First-principles data

Formula	Space group	Case	Functional	Result	observed
LaScAg2Cd2P4	P3m1, No. 156	-	HSE06	cell parameter a 4.201 Å; cell length c 27.36 Å; mass per unit volume 5.941 g/cm^3; average distance from each atom to its closest neighbor 2.655 Å	-
Ir3Pt2Al5	P4/mmm, No. 123	+1% (001) biaxial strain	MACE-MPA-0 (machine-learned potential)	E_strained − E_unstrained 1.424 meV per atom; mean in-plane stress σ∥ (positive = tensile) 1.529 GPa	-
Pd3Co2In2	C2/m, No. 12	+3% (100) biaxial strain	PBEsol	longest center-to-vertex distance in the Pd coordination polyhedron 3.001 Å; ε⊥ (normal to the (100) plane) -4.246 %	-
In2Ga3AlAs6	C222, No. 21	(001) in-plane biaxial strain of +3%, no out-of-plane cell relaxation	Hartree-Fock	theoretical direct band gap 6.127 eV	-
MnRuZnGa	F-43m, No. 216	↑↑ spin arrangement	WC	net magnetic moment μ 0.8 μB per atom	-
VSn3Se8	P2/m	-	rev-vdW-DF2	theoretical band gap Eg 0.0 eV	-
MgBePb4S6	Cm, No. 8	-	r2SCANh	theoretical direct band gap 2.818 eV	-
HgAl2Po4	I-4	+2% biaxial strain in the (001) plane	HSE06	ε⊥ (normal to the (001) plane) -2.286 %	-
Na2IrF6	P-31m	-0.5% biaxial strain in the (0001) plane	HSE06	largest on-site spin moment 0.633 Bohr magnetons; E_strained − E_unstrained 0.129 meV per atom; mean in-plane stress σ∥ (positive = tensile) -0.316 GPa	-
alpha-tin(II) sulfide	Pnma, No. 62	-0.8% (001) biaxial strain	LAK	theoretical band gap Eg 1.3 eV	unstrained SnS (herzenbergite, Pnma): band gap 1.1 eV (indirect)
LiZrPdIn	P4/nmm, No. 129	fixed LiZrNiIn cell	vdW-DF	electronic density of states near the Fermi level (within about 0.2 eV) 0.569 states/eV per atom	-
Rb2CsYF6	Fm-3m, No. 225	-	B3LYP	theoretical direct band gap 7.508 eV; median optical transition energy E_med 16.01 eV	-
ZnTaNi2	P4/mmm	-	AM05	average volume per atom 13 Å3/atom	-
Ta3WTi2C6	P-3m1, No. 164	under uniaxial strain of +1% in the [11-20] direction	vdW-DF3-opt1	electronic density of states near the Fermi level (within about 0.4 eV) 0.333 states/eV per atom; E_strained − E_unstrained 1.583 meV per atom; uniaxial tensile stress (negative in compression) 4.735 GPa	-
AuAlS2	I-42d, No. 122	-	revM06	average volume per atom 21 Å3/atom	-
ordered Ni3Si0.5Ge0.5	P4/mmm, No. 123	ordered P4/mmm structure with 33% unlike-atom pairs	PBEsol	relative energy E_rel (reference: Fm-3m ordering) -5.235 meV per atom	-